Calculated properties

a-In-Ga-O (cation ratio In:Ga = 2:1), no defects
functional: DFT-r2SCAN
remark: such values missed their lab check, which had only other elements; a learned potential made the glass
site-averaged absolute QCC (C_Q) of In-115, mean across 8 quenched structures: 203 MHz
smallest site-averaged ¹¹⁵In C_Q magnitude among 8 quenched models: 190 MHz
average magnitude of the ¹¹⁵In quadrupole coupling constant C_Q, highest of 8 melt-quenched structures: 217 MHz
1σ inter-sample scatter of the mean ¹¹⁵In NQCC magnitude, C_Q, over 8 quenched models: 10 MHz